We ran r2SCAN meta-GGA on Al<sub>3</sub>Mo<sub>7</sub>N<sub>12</sub> (aluminum molybdenum nitride) (P312, No. 149) and found that its bulk modulus K is 279 GPa.
We ran r2SCAN+rVV10 on KNaPtSiTe4 (I4/mcm) and found that its magnetic moment per atom is 0.00 μB/atom.
We ran r2SCAN meta-GGA on Mn3Al2Sn (P4/mmm) and found that its computed bandgap energy is 0.00 eV.
We ran r2SCAN meta-GGA on Ti<sub>2</sub>WO (titanium tungsten oxide) (P4/nmm, No. 129) and found that its mass density is 9.44 g/cm^3, its formation energy ΔE<sub>cp</sub> relative to the most competing phases is 92 meV atom⁻¹, its cohesive energy of the solid is 6.45 eV/atom and its density of states at the Fermi level is 0.42 per eV per atom.
When the (010) surface of Ca3Zn2Ge3 (Cmcm) is calculated with RPBE, the N adsorption energy (RPBE) is 0.56 eV.
When SnGe4Si3 (P63mc) is calculated with r2SCAN+rVV10, the elastic shear modulus is 55 GPa and the Young's modulus E is 133 GPa.
We ran SCAN on monoclinic HfNbO4 (P2_1) and found that its ΔE<sub>f</sub> is -3.25 eV/atom.
We ran HSE06+D3 on Tl<sub>2</sub>S (thallium sulfide) (P6<sub>3</sub>/mmc, No. 194) and found that its computed bandgap energy is 0.00 eV. Experiment gives Tl2S (R-3) a band gap of 1.0 eV (approximate).
When KBaPbF<sub>5</sub> (potassium barium lead fluoride) (P3m1, No. 156) is calculated with r2SCAN+U (remark: with spin-orbit coupling), the formation energy ΔE<sub>cp</sub> relative to the most competing phases is 53 meV atom⁻¹.
We ran r2SCAN+rVV10 on Zn2Sn2SbP3 (C2) and found that its magnetic moment per atom is 0.00 μB/atom.
We ran r2SCAN meta-GGA on MgTh<sub>2</sub>O<sub>4</sub>Se (P4/mmm, No. 123) and found that its magnetic moment per atom is 0.00 μB/atom.
When Li<sub>5</sub>Tl<sub>4</sub>Ag<sub>4</sub>Zn<sub>2</sub>In<sub>5</sub>S<sub>20</sub> (I-4, No. 82) is calculated with r2SCAN+rVV10, the mass density is 4.70 g/cm^3, the formation energy ΔE<sub>cp</sub> relative to the most competing phases is 29 meV atom⁻¹ and the cohesive energy of the solid is 3.43 eV/atom.